{"formula": "zirconium titanium cobalt germanide Zr3TiCo2Ge2", "sg": "Pm", "xc": "PBEsol", "remark": "doubtful: the cell and its end members may not have kept one structure", "energy of mixing from Zr2CoGe and Ti2CoGe in the Pmc21 structure [meV/atom]": 11.16}